First-principles data

We ran TPSS on HfClI₃ [P6₃mc, no. 186] (lattice fixed to that of TiClI₃) and found that its calculated lowest direct bandgap is 3.135 eV.